## GaAlO3 (R-3), R-3-type order, 38% pairs of dissimilar atoms
GGA-PBEsol results
configurational energy relative to the ordered R32 structure containing 75% unlike pairs: -3.076 meV atom⁻¹

## ScAlO3 (scandium orthoaluminate) (R3), R3-type order, 62% pairs of dissimilar atoms
GGA-PBE results
remark: doubtful: it includes the strain energy of another functional's geometry
configurational energy relative to the ordered R32 structure containing 75% unlike pairs: -1.194 meV atom⁻¹